Calculations on the (110) face of roquesite (InCuS2) with r²SCAN (remark: on (110), next to In and S) yield a r2SCAN activation energy for dissociation of adsorbed H2 of 0.77 eV, an Ea(H2(g) dissociative adsorption, r2SCAN) of 0.7 eV, a DFT-r2SCAN energy of side-by-side H2 dissociation products of -0.20 eV and a r2SCAN transition-state energy for H2 dissociation of 0.70 eV. Calculations on the (100) half-Heusler NiScSb surface with r²SCAN (remark: on (100), next to Ni) yield a r2SCAN activation energy for dissociation of adsorbed H2 of 0.03 eV, a r2SCAN transition-state energy for H2 dissociation of -0.76 eV and a DFT-r2SCAN energy of side-by-side H2 dissociation products of -0.81 eV. Calculations on the (101) ScPd2LiTe2 surface (I-42d) with r²SCAN (remark: on (101), next to Pd) yield a r2SCAN activation energy for dissociation of adsorbed H2 of 0.22 eV, a r2SCAN transition-state energy for H2 dissociation of -0.08 eV and a DFT-r2SCAN energy of side-by-side H2 dissociation products of -0.12 eV. With r²SCAN, we obtain for the (110) PtPd2As surface (I-4) (remark: on (110), next to Pd and Pt) a r2SCAN activation energy for dissociation of adsorbed H2 of 0.06 eV, a r2SCAN transition-state energy for H2 dissociation of -0.11 eV and a DFT-r2SCAN energy of side-by-side H2 dissociation products of -0.29 eV. With r²SCAN, we obtain for the (100) Ba3SiO5 surface (I4/mcm) (remark: on (100), next to Ba and O) a r2SCAN activation energy for dissociation of adsorbed H2 of 0.09 eV, a r2SCAN transition-state energy for H2 dissociation of -0.04 eV and a DFT-r2SCAN energy of side-by-side H2 dissociation products of -0.60 eV. With r²SCAN, we obtain for the (100) CdCu2Rh2Mg3Sb4 surface (Pm) (remark: on the RhCdSb side of (100), next to Rh) a r2SCAN activation energy for dissociation of adsorbed H2 of 0.05 eV, a r2SCAN transition-state energy for H2 dissociation of -0.25 eV and a DFT-r2SCAN energy of side-by-side H2 dissociation products of -0.42 eV. Calculations on the (001) Ga8Pd3Sm3 surface (Immm) with r²SCAN (remark: on (001), nearest to Ga and Sm) yield a r2SCAN activation energy for dissociation of adsorbed H2 of 0.10 eV and a r2SCAN transition-state energy for H2 dissociation of -0.07 eV. Calculations on the (11-1) surface of Sr5CaSi2O10 (C2/c) with r²SCAN (remark: on (11−1), next to O and Sr) yield a r2SCAN activation energy for dissociation of adsorbed H2 of 0.30 eV, an Ea(H2(g) dissociative adsorption, r2SCAN) of 0.15 eV and a r2SCAN transition-state energy for H2 dissociation of 0.15 eV. Calculations on the (112) surface of Sc2Pt2SnTe (P-4m2) with r²SCAN (remark: on (112), next to Sc) yield a r2SCAN activation energy for dissociation of adsorbed H2 of 0.09 eV and a r2SCAN transition-state energy for H2 dissociation of -0.21 eV. With r²SCAN, we obtain for the (20-1) Hf6GaN3 surface (P21/m) (remark: on (20−1), next to Hf) a r2SCAN activation energy for dissociation of adsorbed H2 of 0.00 eV, a DFT-r2SCAN energy of side-by-side H2 dissociation products of -2.38 eV and a r2SCAN transition-state energy for H2 dissociation of -0.39 eV. Calculations on the (021) CuRh7Ge8 surface (Pm) with r²SCAN (remark: on the second side of (021), next to Rh) yield a r2SCAN activation energy for dissociation of adsorbed H2 of 0.13 eV, a r2SCAN transition-state energy for H2 dissociation of -0.05 eV and a DFT-r2SCAN energy of side-by-side H2 dissociation products of -0.12 eV. Calculations on the (001) Bi15Ni26S16 surface (P1) with r²SCAN (remark: on the NiS2 side of (001), next to Ni) yield a r2SCAN activation energy for dissociation of adsorbed H2 of 0.26 eV, a DFT-r2SCAN energy of side-by-side H2 dissociation products of -0.70 eV and a r2SCAN transition-state energy for H2 dissociation of -0.43 eV.